DFT results

gas-phase dissociative ionization e⁻ + AsH2(OSiMe3) → AsH2 + OSiMe3⁺ (rearranged) + 2 e⁻ | ωB97M-V//ωB97X-D3(BJ) (remark: not checked against measurements) | thermodynamic energy threshold E_thr at 0 K 9.35 eV
(11-20)-oriented α-AlF3, ligand transfer F* + Al(CH3)3 → CH3* + AlF(CH3)2, which hands CH3 to a top Al atom (originally bonded to 5 F), cell area 1.39 nm² | HSE06-D3(BJ)//r2SCAN+rVV10 (remark: not checked against measurements) | binding energy of the reactant on the surface before reaction (negative if bound) -1.93 eV | reaction energy at infinite separation of both reactants and products -0.32 eV | E(adsorbed products) − E(separated reactants) -2.09 eV | E_des(product) 1.77 eV